* InAl5P6 [C222], neutral Al vacancy (site 3 of 3), 24-atom cell: r²SCAN (remark: doubtful: the moment doesn't fit the electron count, so bands are partly filled on this k-mesh) net spin magnetic moment per cell 1.667 μ_B, largest local magnetic moment (spin contribution) 0.251 μ_B
* MgAu2AgAl2 [P-3m1], (10-10) surface plane, 3.9 Å film: N12 (remark: doubtful: it includes the strain energy of another functional's geometry) surface energy σ 1.24 J/m2
* ordered Sc0.6In0.2Ga0.2N [Imm2], (010) surface plane, 9.0 Å film: r²SCAN surface energy σ 1.10 J/m2
* Hf15NbRh4Zn4 [I4mm]: GGA-PBEsol density of states within about 0.4 eV of the Fermi energy 0.657 states/eV per atom
* RbAlS2 [Ama2], (110) surface plane, 13.1 Å film: r2SCAN+SOC (remark: doubtful: it includes the strain energy of another functional's geometry) surface energy σ 0.58 J/m2
* BeInAlSe4 [I-4]: evGW0@PBEsol calculated largest eigenvalue gap in the neighborhood of the Fermi level 2.700 eV, calculated E_LUMO − E_HOMO 2.700 eV
* HfVGa, (100) film, about 9 Å thick (on the ordered crystal's own axes), with Al for the outermost Ga: r²SCAN electron work function 4.06 eV
* FePt2Au, (11-20) film, about 8 Å thick, with Ag for the outermost Au: HSE06 density of states within about 0.2 eV of the Fermi energy 0.274 states/eV per atom, spin polarization near the Fermi level -33.67 %, largest local magnetic moment (spin contribution) 3.451 μ_B